Calculated properties

With a mean-field microkinetic model on r²SCAN+rVV10//rev-vdW-DF2 (worse than guessing on published processes), we obtain for thermal RuAl ALD on the Al/Ru-terminated (110) face of RuAl with RuO4 in the first half-cycle and Al(CH3CH(CH2)CH3)3 in the second (doses: 10 Pa for 2 s then 100 Pa for 10 s, with 5 s purges) (remark: this model missed its lab check; saturation is unsure, as dense layers rebuild the surface; the slab's lower magnetic state isn't used; no growth of RuAl, with solid Al2O3 favoured; that may be false, as this functional puts deposition too far uphill; the co-reactant alone keeps depositing its own metal) a net Al growth per cycle (200 °C) of 0.00 atoms/nm² and a net Ru growth per cycle (200 °C) of 0.00 atoms/nm².
Calculations on thermal ALD of CoAl on Al/Co-terminated CoAl(110) using CoH(PF3)4, Al(CH3)2Cl and H2 in sequence (doses: 10 Pa for 2 s then 100 Pa for 10 s then 100 Pa for 10 s, with 5 s purges) with a mean-field microkinetic model on rev-vdW-DF2 (worse than guessing on published processes) (remark: this model missed its lab check; growth from the precursor alone may be false; no growth of CoAl, with solid AlP favoured; that may be false, as this functional puts deposition too far uphill) yield a net Al growth per cycle (300 °C) of 0.029 atoms/nm² and a net Co growth per cycle (300 °C) of 0.029 atoms/nm².
Calculations on thermal atomic layer deposition of RhAl by sequential pulses of RhH(PF3)4 and AlH3(N(CH3)3) on the Al/Rh-terminated RhAl(110) surface (doses: 10 Pa for 2 s then 100 Pa for 10 s, with 5 s purges) with a mean-field microkinetic model on r²SCAN+rVV10//rev-vdW-DF2 (worse than guessing on published processes) (remark: this model missed its lab check; growth from the precursor alone may be false; saturation is unsure, as dense layers rebuild the surface; unlimited, CVD-like growth from an endless supply of gas, off the film's composition, with solid C favoured; the co-reactant alone keeps depositing its own metal; not yet steady) yield a net Al growth per cycle (200 °C) of 19 atoms/nm², a net Rh growth per cycle (200 °C) of 0.16 atoms/nm², a net Al growth per cycle (300 °C) of 420 atoms/nm² and a net Rh growth per cycle (300 °C) of 0.23 atoms/nm².
With a mean-field microkinetic model on optB88-vdW//rev-vdW-DF2 (worse than guessing on published processes), we obtain for thermal ALD of CuAl on Al/Cu-terminated η2-CuAl(001) (axes b < c < a) from [CuI]3, then AlH3(N(CH3)3) (doses: 10 Pa for 2 s then 100 Pa for 10 s, with 5 s purges) (remark: this model missed its lab check; growth may be false or begin too cold, as the functionals may put it too far downhill; growth from the precursor alone may be false; unlimited, CVD-like growth from an endless supply of gas, off the film's composition, with solid CuI favoured; the amount may depend on the film's assumed reach; the co-reactant alone keeps depositing its own metal; the outcome rests on a by-product's vapour pressure, which is very unsure) a net Al growth per cycle (100 °C) of 390 atoms/nm² and a net Cu growth per cycle (100 °C) of 78 atoms/nm².